Simulation summary

According to r²SCAN on HSE06 geometries, the complex formed by Au at a substitutional site and a C interstitial (Au_Si–C_i) in Si (charge 0, spin 3/2, about Cs symmetry, nucleus: C with 3 Si at 1.81 to 1.83 Å, part of the defect and with the most spin) (remark: a state with opposed spins is lower; the ground state is unsure) has a Voronoi atomic spin population ρ of 0.581 electrons.